| Compound | System | Functional | Remark | Result |
|---|---|---|---|---|
| gaseous HfBr(NMe2) | name: bromo(dimethylamido)hafnium | r2SCAN-D4//ωB97X-D3(BJ) | not checked against measurements; the spin-orbit correction may lower a closed shell slightly too much | first vertical ionization energy 6.71 eV; adiabatic ionization energy (AIE) 6.32 eV; EA_v 0.56 eV; adiabatic electron affinity (AEA) 0.66 eV |
| gaseous Hf(MeCp)2 | name: bis(methylcyclopentadienyl)hafnium | r2SCAN-D4//ωB97X-D3(BJ) | not checked against measurements; a ground state's spin is unsure | first vertical ionization energy 5.41 eV; adiabatic ionization energy (AIE) 5.21 eV; EA_v 0.30 eV |
| gaseous C2F3 | name: trifluorovinyl radical | B2GP-PLYP-D3(BJ)//ωB97X-D3(BJ) | not checked against measurements | first vertical ionization energy 10.49 eV; EA_v 1.55 eV; vertical electron detachment energy of the anion 3.05 eV |
| gaseous TiCl3(NEt2) | name: trichloro(diethylamido)titanium | B2GP-PLYP-D3(BJ)//ωB97X-D3(BJ) | not checked against measurements | first vertical ionization energy 9.28 eV; EA_v 1.26 eV; adiabatic electron affinity (AEA) 1.83 eV; vertical electron detachment energy of the anion 2.15 eV |
| gaseous SiClBr | name: bromochlorosilylene | ωB97M-V//ωB97X-D3(BJ) | - | first vertical ionization energy 9.84 eV; adiabatic ionization energy (AIE) 9.44 eV |
| gaseous NMe2 | name: dimethylaminyl radical | PBE0-D3(BJ)//ωB97X-D3(BJ) | not checked against measurements | first vertical ionization energy 9.43 eV; EA_v 0.18 eV; vertical electron detachment energy of the anion 0.44 eV |
| gaseous RuCpEt | name: (cyclopentadienyl)(ethyl)ruthenium | ωB97M-V//ωB97X-D3(BJ) | not checked against measurements | first vertical ionization energy 6.81 eV; adiabatic ionization energy (AIE) 6.51 eV; EA_v 0.07 eV; adiabatic electron affinity (AEA) 0.42 eV; vertical electron detachment energy of the anion 0.55 eV |
| gaseous GaCl2(NMe2) | name: dichloro(dimethylamido)gallium | r2SCAN-D4//ωB97X-D3(BJ) | this method's mean absolute error is over its lab check's limit | first vertical ionization energy 8.56 eV |
| gaseous PO | name: phosphorus monoxide | ωB97M-V//ωB97X-D3(BJ) | not checked against measurements | first vertical ionization energy 8.40 eV; adiabatic ionization energy (AIE) 8.30 eV; EA_v 0.94 eV; adiabatic electron affinity (AEA) 1.05 eV; vertical electron detachment energy of the anion 1.15 eV |
| gaseous AsH2(NH2) | name: aminoarsine | PBE0-D3(BJ)//ωB97X-D3(BJ) | not checked against measurements | first vertical ionization energy 9.77 eV; adiabatic ionization energy (AIE) 8.55 eV |
| gaseous Ge(OH)3 | name: trihydroxogermanium | PBE0-D3(BJ)//ωB97X-D3(BJ) | not checked against measurements | first vertical ionization energy 8.91 eV; adiabatic ionization energy (AIE) 7.71 eV; EA_v 1.44 eV; adiabatic electron affinity (AEA) 2.37 eV; vertical electron detachment energy of the anion 3.15 eV |
| gaseous CBrI2 | name: bromodiiodomethyl radical | PBE0-D3(BJ)//ωB97X-D3(BJ) | not checked against measurements | first vertical ionization energy 7.67 eV; EA_v 1.14 eV; adiabatic electron affinity (AEA) 2.27 eV; vertical electron detachment energy of the anion 3.07 eV |